Simulation summary

formula	case	functional	remark	initial-state Si 2p binding-energy shift from the perfect crystal (one atom 1.1 Å from the defect's centre) [eV]	initial-state Si 2p binding-energy shift from the perfect crystal (mean over 2 atoms 2.8 Å from the defect's centre, the lower in value of 2 sorts there) [eV]	initial-state Si 2p binding-energy shift from the perfect crystal (mean over 2 atoms 2.8 Å from the defect's centre, the higher in value of 2 sorts there) [eV]	initial-state Si 2p binding-energy shift from the perfect crystal (one atom 3.3 Å from the defect's centre) [eV]	initial-state Si 2p binding-energy shift from the perfect crystal (one atom 3.6 Å from the defect's centre, the lower in value of 2 sorts there) [eV]	initial-state Si 2p binding-energy shift from the perfect crystal (one atom 3.6 Å from the defect's centre, the higher in value of 2 sorts there) [eV]
4H-carborundum	gold interstitial, 4H phase, q = -1, Si lattice site with 4 Si–C distances of 1.88–1.89 Å	r2SCAN	such values missed their lab check; the frozen core may make Si's shifts 10 to 20% too large	-0.48	-0.30	0.14	-0.75	-0.53	-0.13